amorphous Si3N4 with 4.3 NH2 and 4.3 NH per nm², carrying the product of Ru(chd)(CO)3 → Ru(chd)(CO)2* + CO, reaction Ru(chd)(CO)2* + H2 → Ru(chd)(CO)(H2)* + CO (with the co-reactant's H-H bond parted), 1.16 nm² cell | optB88-vdW//r²SCAN+rVV10 (remark: not checked against measurements; a lower path may exist; its edge-sharing tetrahedra may be unusually reactive; one patch of a glass that a learned potential made; the slab has a lower form) | surface reaction barrier starting from the adsorbed state 1.83 eV | ETS relative to the separated reactants 1.62 eV
cubic copper (Cu) in Fm-3m, No. 225, substitutional F-F pair on Cu sites, 108-site supercell, 5.12 Å apart, on lattice sites 4.37 Å apart, sharing no host neighbours | r2SCAN | F displacement from the ideal lattice site (larger of 2 distinct values) 0.46 Å
silicon (Si), Be_Si defect, in its lowest form at each charge | r2SCAN | ε(-1/-2) − Ev 0.29 eV | rate of change with pressure of ET − EV for the (-1/-2) level -4 meV/GPa | pressure coefficient of the energy separation from the (-1/-2) level up to the CBM -13 meV/GPa
tetragonal LuNi2Ge2 in I4/mmm, No. 139 | r2SCAN (remark: not checked against measurements) | Ge p-state weight in the summed PDOS at EF 21 %
clean Ru(0001), reaction Hf(MeCp)2Me(OMe) → C14H19HfO* + H* (by C-H scission; Hf(MeCp)2Me(OMe) = methoxo(methyl)bis(methylcyclopentadienyl)hafnium) at a full inhibitor layer of pyridine (bound by pyridine → pyridine*; 2.5 per nm²), 1.57 nm² cell | rev-vdW-DF2//r²SCAN+rVV10 (remark: not checked against measurements; the inhibitors move aside, over an unknown barrier) | ETS relative to the separated reactants 0.63 eV | surface reaction barrier starting from the adsorbed state 1.38 eV | shift of the transition-state energy by the inhibitor, inhibited less uninhibited surface, each at its best site 2.36 eV | reaction energy from the separated reactants to the adsorbed products -0.47 eV
gas-phase dissociation i-C3F7OCH3 → CH3OCFCF3 + CF3, parent molecule: heptafluoroisopropyl methyl ether | B2GP-PLYP-D3(BJ)//ωB97X-D3(BJ) (remark: not checked against measurements) | BDE at 0 K 3.62 eV
cubic titanium carbide (TiC) in Fm-3m, No. 225, silver diffusing by the vacancy mechanism, on C's site, paired with a vacancy of C | RPBE on r²SCAN geometries (remark: not checked against measurements) | vacancy–solute binding energy, positive for attraction 0.12 eV
monoclinic zirconia in P21/c, No. 14, Ba_Zr defect | DD-RSH-CAM | zero-phonon line for electron capture in charge state -1 4.00 eV | reorganization energy for electron capture by the q = -1 defect 1.56 eV | mean energy of the phonons coupled to electron capture by a center of charge -1 68 meV | HR factor S, lower limit (e⁻ capture, charge state -1) 22.9 | classical nonradiative multiphonon (NMP) barrier for electron capture in charge state -1 0.95 eV | PL peak position for radiative electron capture by the -1 charge state 2.44 eV
InP in F-43m, slip by 1/2[1-10] on (111), in the glide set | r2SCAN (remark: not checked against measurements) | unstable SFE with both in-plane and out-of-plane relaxation 1105 mJ/m² | fraction of the full slip at which the generalized stacking fault energy peaks, also relaxed laterally 0.25
S-covered NiAl(110) at a coverage of 17.3 S atoms/nm², starting from the clean surface, reaction H2S(g) → S(surface) + H2(g), 0.92 nm² cell | r²SCAN+rVV10 (remark: this method missed its lab check; a rebuilt layer, which a real surface needn't reach; r2SCAN+rVV10's magnetism here may be an artefact) | average reaction energy from zero to this coverage -1.16 eV
non-crystalline Ga-Zn oxide of metal composition Ga:Zn = 1:1, Ga atom (bonded to 4 O; 2.86 Å from the defect) at an O vacancy holding two H (charge +2; as one H on metal and a hydroxyl; the missing O was bonded to 2 Ga and 2 Zn; nearest metals Ga at 1.8 Å, Zn at 2.6 Å, Zn at 2.9 Å, Ga at 3.0 Å and Zn at 3.1 Å) | r2SCAN (remark: such values missed their lab check; a learned potential made the glass) | ⁷¹Ga quadrupole coupling constant (C_Q) -16.9 MHz | quadrupolar asymmetry parameter ηQ 0.74
a free-standing (111) film of 8 cation layers cut from monoclinic (P21/c) HfO2, bare | r²SCAN+rVV10 (remark: not checked against measurements) | cation layer 1–2 spacing (surface layer = 1, avg. of both sides) 2.804 Å | cation layer 2–3 spacing (surface layer = 1, avg. of both sides) 2.815 Å | cation layer 3–4 spacing (surface layer = 1, avg. of both sides) 2.812 Å | cation layer 4–5 spacing (surface layer = 1, avg. of both sides) 2.811 Å